compound & symmetry & system & method & remark & result \\
\hline
BaPd$_6$Ge$_4$ & P-6m2 & zinc on the germanium site (Zn$_{Ge}$) (9-fold site), sublattice concentration 1/12 & r2SCAN+rVV10 & - & substitutional energy 0.01 eV \\
Ti$_3$WNi$_2$ & P4/mmm & (110) slab, film thickness 6.6 Å & PET-OMat-S (machine-learned potential) & - & surface energy σ 2.07 J m⁻² \\
In$_6$AlP$_6$As & P1 & selenium on the phosphorus site (Se$_{P}$) (site 4 of 6), sublattice concentration 1/12 & r2SCAN+rVV10 & doubtful & substitutional energy 0.47 eV \\
Ru$_6$CoAg & P4/mmm & gold on the silver site (Au$_{Ag}$), sublattice concentration 1/4 & optB86b-vdW & doubtful: it includes the strain energy of another functional's geometry & substitutional energy -0.73 eV \\
YCu$_4$Ga$_6$ & P-6m2 & germanium on the gallium site (Ge$_{Ga}$) (12-fold site), sublattice concentration 1/18 & r2SCAN & - & density of states N(E) averaged over approximately E$_F$ ± 0.4 eV 0.301 states/eV per atom \\
Zr$_2$VAl$_3$ & R-3m & neutral antisite aluminum on the zirconium sublattice (Al$_{Zr}$), 24-atom simulation cell, with respect to the elemental phases & PBEsol & - & defect formation enthalpy ΔH$_f$ 0.72 eV \\
Ca$_2$La$_4$As$_3$N$_2$ & I4/mmm & neutral lanthanum vacancy defect (Vac$_{La}$), supercell size: 33 atoms & r2SCAN+D3(BJ)+SOC & - & density of states N(E) averaged over approximately E$_F$ ± 0.4 eV 0.065 states/eV per atom \\
YbAuIn$_2$ & Cmcm & - & r2SCAN & doubtful: two programs disagree under PBEsol & density of states N(E) averaged over approximately E$_F$ ± 0.4 eV 3.349 states/eV per atom \\
NaHgPbSb & F-43m & Bi substituting for Pb, 25% Bi & HSE06 & doubtful & cell spin magnetic moment 0.250 Bohr magnetons; largest local spin magnetic moment μ$_{spin}$ 0.027 Bohr magnetons \\
AgCu$_7$ & P4/mmm & - & HSE03 & - & calculated band-gap energy 0.00 eV \\
Ga$_4$Al$_2$PAs$_5$ & R3 & - & PBEsol & - & formation energy from the elements -0.36 eV per atom \\
BaAu$_2$Ga$_2$ & I4/mmm & - & PBEsol & - & elastic stiffness c33 87.59 GPa; elastic stiffness c44 30.94 GPa; ν$_H$ 0.375; isotropic aggregate V$_P$ 3.127 km/s; transverse acoustic velocity v$_T$ in polycrystalline form 1.397 km/s; Θ$_D$ (elastic) 166.4 K \\
W$_2$SnS$_4$Se$_2$ & Cm & two-dimensional (2D) nanosheet, 2-layer & rev-vdW-DF2 & doubtful & valence band maximum below the vacuum level 5.68 eV \\
YNiZnSi$_2$ & I-4m2 & (100) slab, film thickness 3.9 Å & r2SCAN & - & nearest-neighbor distance averaged over all atoms 2.459 angstrom; distance between the top and bottom atomic planes of the slab 2.929 angstrom; separation of the closest pair of atoms 2.297 angstrom \\
RuCd$_2$C$_6$N$_6$ & P-31m & gallium on the cadmium site (Ga$_{Cd}$), sublattice concentration 1/6 & r2SCAN & - & cell spin magnetic moment 1 Bohr magnetons; largest local spin magnetic moment μ$_{spin}$ 0.215 Bohr magnetons \\
HfTi$_2$SnS$_8$ & P2/m & neutral oxygen in an interstitial position (O$_{i}$), 24-atom simulation cell, with respect to the elemental phases & GAM & doubtful: it includes the strain energy of another functional's geometry & defect formation enthalpy ΔH$_f$ -0.55 eV \\